Simulation summary

## YScMg (I4mm, #107)
r²SCAN results
perceptual lightness L*: 82
a* value: -4
b* coordinate in CIELAB colour space: 2
colour coordinate C* (CIELAB): 5

## Ca₂Rh₄AuSb₃ (P-4m2, #115)
r²SCAN results
perceptual lightness L*: 76
a* value: 0.00
b* coordinate in CIELAB colour space: 2
colour coordinate C* (CIELAB): 2

## K₂Tl₂Te₂S (C2/m, #12)
r²SCAN+rVV10 results
perceptual lightness L*: 65
a* value: 16
b* coordinate in CIELAB colour space: 14
colour coordinate C* (CIELAB): 21

## NiPt2Au (R-3m)
r²SCAN results
perceptual lightness L*: 85
a* value: 0.00
b* coordinate in CIELAB colour space: 6
colour coordinate C* (CIELAB): 6

## Y4MgGa12 (Im-3m)
r²SCAN results
perceptual lightness L*: 86
a* value: 0.00
b* coordinate in CIELAB colour space: 1
colour coordinate C* (CIELAB): 1

## Pd₅Bi (Cmme, #67)
r²SCAN results
perceptual lightness L*: 83
a* value: -1
b* coordinate in CIELAB colour space: 5
colour coordinate C* (CIELAB): 5

## Y₅Ru₄Rh (P4/mmm, #123)
r²SCAN results
perceptual lightness L*: 72
a* value: 3
b* coordinate in CIELAB colour space: 9
colour coordinate C* (CIELAB): 10

## TiPd6Au2 (C2/m)
r²SCAN results
perceptual lightness L*: 85
a* value: -1
b* coordinate in CIELAB colour space: 2
colour coordinate C* (CIELAB): 3

## Ru₆ZnAl₅ (Immm, #71)
r²SCAN results
perceptual lightness L*: 69
a* value: 31
b* coordinate in CIELAB colour space: 8
colour coordinate C* (CIELAB): 31

## ScHfZnIn (P4mm, #99)
r²SCAN results
perceptual lightness L*: 76
a* value: 0.00
b* coordinate in CIELAB colour space: 2
colour coordinate C* (CIELAB): 2

## FeCuAl₂ (P4/mmm, #123)
r²SCAN results
perceptual lightness L*: 75
a* value: 8
b* coordinate in CIELAB colour space: 1
colour coordinate C* (CIELAB): 8

## ScZr3C2 (P-3m1)
r²SCAN results
perceptual lightness L*: 63
a* value: 12
b* coordinate in CIELAB colour space: -4
colour coordinate C* (CIELAB): 13